First-principles data

F⁻-induced rupture of the Si–Si bond in the model silicon cluster SiH2(SiH3)-SiH3 in water with NH4⁺ present, with 3 extra water molecules treated explicitly, 1 mol L⁻¹ preassembled etchant, via an associative pathway | LC-ωPBE-D3(BJ)/SMD//B3LYP-D4 (remark: this method missed its lab check; the change with temperature is unreliable) | log10 of the Eyring rate constant per bond (s⁻¹) at 80 °C and 1 M preassociated etchant: -7.1
Mo(110), with half a layer of O in threefold hollows (2×1), Si atom (in H6NSi3; bonded to 2 H and N, and to Mo of the surface) of reacted trisilylamine (split into H6NSi3 (on Mo and O) and 3 × H (on Mo)), coverage 0.89 per nm² | RPBE ΔSCF on r²SCAN+rVV10 geometries (remark: its lab check passed, but had no case like this; other products may be lower) | Si 2p3/2 core-level binding energy relative to EF (calibrated against one experimental peak): 99.95 eV
free pair of neutral boron and antimony atoms, lowest electronic state found, relative to the separated-atom limit | scalar-relativistic PBE0 (remark: not checked against measurements) | energy relative to the separated atoms at R = 1.5 Å: 2.961 eV | energy relative to the separated atoms at R = 1.6 Å: 0.691 eV | energy relative to the separated atoms at R = 1.8 Å: -1.669 eV | energy relative to the separated atoms at R = 2 Å: -2.468 eV
(101)-oriented α-cristobalite SiO2 with 4.9 single surface silanol groups per square nanometer, etch step (*O)3HfF + HCl(g) → (*O)2HfClF···*OH (HCl adding across the Hf-O back bond; Hf in place of the reacting Si atom), in-plane cell area of 1.63 nm² | HSE06-D3(BJ)//r²SCAN+rVV10 (remark: not checked against measurements) | E_rxn (product minus isolated reactants): -0.68 eV | reaction energy ΔE at the best site identified (product minus isolated reactants): -0.98 eV